Calculated properties

Within r2SCAN-L, neutral Mg on the In site (Mg_In) in Mg7In2 (space group P-31m) (calculated in a cell of 27 atoms) is found to have a density of states within about 0.4 eV of the Fermi level of 0.395 states/eV per atom.
Within rVV10, a neutral Nb vacancy (V_Nb) (site 3 of 3) in Nb3MoS7Se (space group R3m) (calculated in a cell of 36 atoms) is found to have a density of states within about 0.4 eV of the Fermi level of 0.491 states/eV per atom.
Si on the Bi site (Si_Bi) in La3CoBi (space group R-3m) (1-in-7 replacement) was studied in r2SCAN+SOC, where its density of states within about 0.4 eV of the Fermi level equals 0.841 states/eV per atom.
Within v2-sregTM, Sn on the As site (Sn_As) (next to 4 Ga) in Ga3Al2N3As2 (space group R3m) (with 25% tin) is found to have a density of states within about 0.4 eV of the Fermi level of 0.174 states/eV per atom.
Within HSE06 hybrid DFT, neutral Rh on the Pt site (Rh_Pt) in Rh5Pt (space group P-62m) (calculated in a cell of 36 atoms) is found to have a density of states within about 0.4 eV of the Fermi level of 1.371 states/eV per atom.
Ge on the Al site (Ge_Al) (site 2 of 2) in D022 NbAl3 (space group I4/mmm) (1-in-27 replacement) was studied in DFT-LDA, where its density of states within about 0.4 eV of the Fermi level equals 0.189 states/eV per atom.
Sn on the Ga site (Sn_Ga) in LaZrNi4Ga2 (space group P-6m2) (1-in-8 replacement) was studied in DFT (PBEsol), where its density of states within about 0.4 eV of the Fermi level equals 0.702 states/eV per atom.
Br on the S site (Br_S) (site 4 of 4) in TaPt3S4Se4 (space group P3m1) (1-in-12 replacement) was studied in optB88-vdW, where its density of states within about 0.4 eV of the Fermi level equals 0.213 states/eV per atom.
Within HSEsol, Nb2Cr3Si (space group P63/mmc) is found to have a density of states within about 0.4 eV of the Fermi level of 0.319 states/eV per atom.
Mg2ScZrAu2Ag2 (space group P-4m2) was studied in DFT (PBEsol), where its density of states within about 0.4 eV of the Fermi level equals 0.546 states/eV per atom.
Within DFT (PBEsol), γ-Nb4N3 (space group I4/mmm) is found to have a density of states within about 0.4 eV of the Fermi level of 0.401 states/eV per atom.
In on the Al site (In_Al) (site 1 of 2) in Co2NiCuAl4 (space group Amm2) (1-in-16 replacement) was studied in GAM, where its density of states within about 0.4 eV of the Fermi level equals 0.564 states/eV per atom.
Neutral Ti on the Zr site (Ti_Zr) in a sheet of Zr2TiTe6 (calculated in a cell of 27 atoms) was studied in r2SCAN+SOC (remark: doubtful), where its density of states within about 0.4 eV of the Fermi level equals 0.339 states/eV per atom.
Within DFT (PBEsol), Ba on the Sr site (Ba_Sr) in SrPt3P (space group C2/m) (1-in-6 replacement) is found to have a density of states within about 0.4 eV of the Fermi level of 0.378 states/eV per atom.
TiV3 (space group Fm-3m) was studied in HSE03, where its density of states within about 0.4 eV of the Fermi level equals 1.448 states/eV per atom.
Within HISS, Pt on the Ge site (Pt_Ge) in orthorhombic Cu2GeSe3 (1-in-5 replacement) is found to have a density of states within about 0.4 eV of the Fermi level of 0.135 states/eV per atom.
Within optPBE-vdW, a neutral Pd vacancy (V_Pd) in RuRh5Pd2 (space group I4/mmm) (calculated in a cell of 32 atoms) is found to have a density of states within about 0.4 eV of the Fermi level of 1.346 states/eV per atom.
Within r2SCAN meta-GGA, CaRhAl5 (space group P4/mmm) is found to have a density of states within about 0.4 eV of the Fermi level of 0.331 states/eV per atom.
Within DFT-LDA, MoIr3 (space group P63/mmc) is found to have a density of states within about 0.4 eV of the Fermi level of 0.650 states/eV per atom.
Li on the Ti site (Li_Ti) (6-fold site) in Ti3C2Si MAX phase (with 5.56% lithium) was studied in r2SCAN-L, where its density of states within about 0.4 eV of the Fermi level equals 0.318 states/eV per atom.
Within HSE06 hybrid DFT, Ge on the Au site (Ge_Au) in L12 Au3Cu (1-in-24 replacement) is found to have a density of states within about 0.4 eV of the Fermi level of 0.253 states/eV per atom.
Within OFR2, Ti3WGe4Si4 (space group P2) is found to have a density of states within about 0.4 eV of the Fermi level of 0.380 states/eV per atom.
Within DFT (PBEsol), Ba4CaAl5Sn (space group P-6m2) is found to have a density of states within about 0.4 eV of the Fermi level of 0.416 states/eV per atom.
Br substituting for Cl in Ag2ClF2 (space group Fddd) (1 in 6) was studied in r2SCAN meta-GGA, where its density of states within about 0.4 eV of the Fermi level equals 0.507 states/eV per atom.